Task: estimate the r²SCAN+rVV10//rev-vdW-DF2 result for the cyclo[CH(SiCl)CHCHCHCH](a) → Cp(a) + SiCl(a) step on a NiSi(111) slab with mixed Ni–Si termination (remark: not checked against measurements).
Answer: reaction energy with each species adsorbed separately -0.99 eV